| formula | symmetry | system | functional | remark | result |
|---|---|---|---|---|---|
| Si6SnC5 | P31m, no. 157 | - | PBEsol+D3(BJ) | - | cell volume per atom 12.3 Å3/atom |
| Ta4CN | P-3m1 | neutral N vacancy, 24-atom cell | r2SCAN | - | density of states within about 0.4 eV of the Fermi energy 0.475 states/eV per atom |
| TaNb2CN2(010) surface | Imm2, no. 44 | 6.6 Å thick film | r2SCAN | - | WF 3.08 eV |
| TaIrTe4 | - | substitutional Nb impurity at the Ta site (Nb_Ta) in a sheet, 16.7% Nb-doped | HSE06 | doubtful: the k-mesh, or the interpolation on it, may be too coarse | theoretical E_LUMO − E_HOMO 0.186 eV |
| Ga2CS | P3m1, no. 156 | neutral Ga vacancy defect (Vac_Ga) (4-fold site), +2% biaxial strain in the (0001) plane of the ordered structure, 36-atom supercell | PBE | doubtful: the moment doesn't fit the electron count, so bands are partly filled on this k-mesh | total magnetization of the cell 2 μB; largest on-site spin moment 0.319 μB |
| YSc4N5 | C2/m | - | PBEsol | - | a 10.67 Å; length of lattice vector b 3.216 Å; c lattice constant 7.892 Å; ρ_calc 4.773 g/cm3; mean NN distance 2.216 Å; interaxial angle β in the conventional cell 119.5 deg |
| cuprite Cu2O(111) surface | - | 4.9 Å thick film | PBEsol | - | mean NN distance 1.823 Å; z_max − z_min of the slab's atomic positions 3.923 Å; closest atom–atom distance 1.803 Å |
| MoGe(10-10) surface | P6/mmm, no. 191 | 15.6 Å thick film | LDA | doubtful: it includes the strain energy of another functional's geometry | surface formation energy 2.07 J m-2 |